Calculated properties

## NaPb in P4/mmm, (110) surface, 4.8 Å film
PBEsol results
surface energy: 0.33 J/m2

## Nb₂AsP in No. 44, (100) surface plane, film thickness 10.1 Å
PBEsol results
surface energy: 2.67 J/m2